{"formula": "tetragonal CsRbSe", "sg": "P4/nmm, no. 129", "case": "1:1 superlattice", "xc": "PET-OMat-S (machine-learned potential)", "formation energy [eV/atom]": -1.07}
{"formula": "SnGeSSe", "sg": "Pm", "xc": "rev-vdW-DF2", "formation energy [eV/atom]": -0.42}